Computed values

We ran r2SCAN on interstitial P in hexagonal La2O3 (space group P-3m1) (in the lowest form on its migration path) (remark: not checked against measurements) and found that its relaxation volume in charge state -1 with the Fermi level at the valence band maximum is 29.0 Å^3 and its relaxation volume in charge state -1 with the Fermi level at the conduction band minimum is 28.7 Å^3.
When Cl on Si's site in Mo5Si3 (space group I4/mcm) (the 4a Si site) is calculated with r2SCAN (remark: another form has nearly the same energy), the point-defect relaxation volume from a 192-site supercell calculation is 2.3 Å^3, the minimum interatomic distance between the defect atom and Si is 2.58 Å and the Bader charge of the Cl defect atom is -0.95 e.
We ran r2SCAN on Pt on Ga's site in wurtzite GaN (space group P63mc) (in its lowest form at each charge) (remark: not checked against measurements) and found that its relaxation volume in charge state -1 with the Fermi level at the valence band maximum is 6.5 Å^3, its relaxation volume in charge state -1 with the Fermi level at the conduction band minimum is 0.7 Å^3, its slope of defect formation energy vs. (001) biaxial tensile strain, charge state -1, Fermi level at VBM is -11 meV/% and its dE^f/dε under [100] uniaxial tension, charge state -1, E<sub>F</sub> = E<sub>V</sub> is -4 meV/%.
We ran r2SCAN on Mg on Hf's site next to N on O's site in monoclinic HfO2 (space group P21/c) (in its lowest form at each charge) (remark: not checked against measurements) and found that its relaxation volume ΔV<sub>rel</sub> of the 0 charge state is 1.5 Å^3.
When interstitial Cu in Si2N2O (space group Cmc21) (in the lowest form on its migration path) is calculated with r2SCAN (remark: not checked against measurements), the relaxation volume in charge state +1 with the Fermi level at the valence band maximum is -8.6 Å^3 and the relaxation volume in charge state +1 with the Fermi level at the conduction band minimum is 2.1 Å^3.
When silicon-site palladium in β-silicon nitride (space group P6<sub>3</sub>/m) (ground-state structure at each charge state q) is calculated with HSE06 (remark: the spin is unsure; not checked against measurements), the relaxation volume ΔV<sub>rel</sub> of the 0 charge state is 7.7 Å^3.
When the vacancy-vacancy pair (Vac<sub>B</sub>–Vac<sub>As</sub>) in zinc blende boron arsenide (ground-state structure at each charge state q) is calculated with DD-r²SCAN (remark: not checked against measurements), the relaxation volume ΔV<sub>rel</sub> of the 0 charge state is -3.8 Å^3, the dE_f/dε for biaxial strain in the (001) plane, tension positive, q = 0 is 53 meV/%, the strain derivative of the defect formation energy for uniaxial stress along [110] (tensile strain positive), charge state 0, minimum over defect orientations is 1 meV/% and the strain derivative of the defect formation energy for uniaxial stress along [110] (tensile strain positive), charge state 0, maximum over defect orientations is 51 meV/%.
When the vacancy-zinc pair (Vac<sub>Ni</sub>–Zn<sub>Ni</sub>) in MnP-type nickel monosilicide (space group Pnma) (at the energy minimum of the migration path) is calculated with RPBE (remark: a rival form or path lies close; not checked against measurements), the V<sub>rel</sub> is 0.7 Å^3.
When the nitrogen-fluorine pair (N<sub>O</sub>–F<sub>O</sub>) in rutile germanium dioxide (space group P4<sub>2</sub>/mnm) (ground-state structure at each charge state q) is calculated with HSE06 (remark: not checked against measurements), the relaxation volume ΔV<sub>rel</sub> of the 0 charge state is 3.7 Å^3, the dE_f/dε for biaxial strain in the (001) plane, tension positive, q = 0 is -73 meV/% and the formation energy change per unit tensile strain under [100] uniaxial stress, defect charge 0 is -20 meV/%.
We ran r2SCAN on one H atom captured by the Al monovacancy in AlTa<sub>2</sub>C (space group P6<sub>3</sub>/mmc) (H coordinated by 3 Ta) (remark: rough, from a coarse k-mesh) and found that its V<sub>rel</sub> is -1.8 Å^3.
We ran DD-r²SCAN on silicon-site manganese in zinc blende Si<sub>0.5</sub>Ge<sub>0.5</sub> (space group F-43m) (alloy with ordered site occupancies, energetically preferred defect structure taken separately for each charge) (remark: not checked against measurements) and found that its relaxation volume in charge state -1 with the Fermi level at the valence band maximum is 5.9 Å^3, its relaxation volume in charge state -1 with the Fermi level at the conduction band minimum is 8.6 Å^3, its slope of defect formation energy vs. (001) biaxial tensile strain, charge state -1, Fermi level at VBM is -42 meV/%, its lowest slope of formation energy vs. tensile strain among defect orientations, uniaxial stress along [110], charge -1, Fermi level at the valence band maximum is -20 meV/% and its max ∂E<sub>form</sub>/∂ε for [110] uniaxial stress, tension positive, maximum taken over orientations, charge state q = -1, ε<sub>F</sub> = VBM is -20 meV/%.
When the hydrogen-vacancy pair (H<sub>i</sub>–Vac<sub>O</sub>) in hafnon (hafnium silicate) (ground-state structure at each charge state q) is calculated with r2SCAN (remark: not checked against measurements), the relaxation volume in charge state -2 with the Fermi level at the valence band maximum is 1.9 Å^3 and the relaxation volume in charge state -2 with the Fermi level at the conduction band minimum is -6.0 Å^3.
We ran RPBE on interstitial oxygen (O<sub>i</sub>) diffusion in cobalt (Co) (space group Fm-3m) (ferromagnetic state, highest-energy saddle for three-dimensional migration, O–Co coordination number 4) (remark: rough, from a coarse k-mesh) and found that its V<sub>rel</sub> is 11.6 Å^3.
We ran PBEsol on the oxygen interstitial in rock salt tantalum carbide (at the energy minimum of the migration path) (remark: not checked against measurements) and found that its V<sub>rel</sub> is 10.6 Å^3.
We ran r2SCAN on aluminum-site hafnium in theta-copper dialuminide (space group I4/mcm) (remark: not checked against measurements) and found that its V<sub>rel</sub> is 6.2 Å^3, its dE_f/dε for biaxial strain in the (001) plane, tension positive is 28 meV/% and its dE_f/dε (uniaxial stress ∥ [100], tensile ε > 0) is 9 meV/%.
When silicon-site chlorine in trimolybdenum silicide (Mo<sub>3</sub>Si) (space group Pm-3n) is calculated with r2SCAN, the point-defect relaxation volume from a 216-site supercell calculation is 4.6 Å^3, the minimum interatomic distance between the defect atom and Mo is 2.49 Å, the off-center displacement of the Cl defect atom is 0.42 Å and the Bader charge of the Cl defect atom is -0.82 e.